First-principles data

| Formula | Space group | System | Functional | Result |
|---|---|---|---|---|
| hexagonal TiMoS2Se2 | P-6m2 | - | DFT-PBEsol | density of states within about 0.2 eV of the Fermi energy 0.456 states/eV per atom |
| rutile vanadium(IV) oxide | P4_2/mnm | 10 GPa | DFT-PBEsol | density of states within about 0.2 eV of the Fermi energy 0.498 states/eV per atom; near-EF spin polarization 69.78 %; maximum local spin moment 0.819 μ_B |
| cubic Hf2RuAu | Fm-3m | - | DFT (LDA) | density of states within about 0.2 eV of the Fermi energy 0.762 states/eV per atom; average vF 4.998 10⁵ m/s |
| orthorhombic BaZnAuGa2 | Imm2 | in the unit cell of BaMgAuGa2 | DFT-r2SCAN | density of states within about 0.2 eV of the Fermi energy 0.447 states/eV per atom; direction-averaged Drude plasma frequency 4.676 eV; direction-averaged ρλ 16.02 10⁻¹⁶ Ω m² |